DFT results

r²SCAN predicts that monoclinic radium calcium americium oxide (Ra₂CaAmO₆) [P2₁/c, #14] has an Am–O nearest-neighbor distance of 2.05 Å, a Ca–O nearest-neighbor distance of 2.30 Å and a Ra–O nearest-neighbor distance of 2.89 Å. r²SCAN gives orthorhombic intermetallic Ca₈Pd₂Au₃ [Cmmm, #65] a Ca–Pd nearest-neighbor distance of 3.06 Å and a Ca–Au nearest-neighbor distance of 3.07 Å.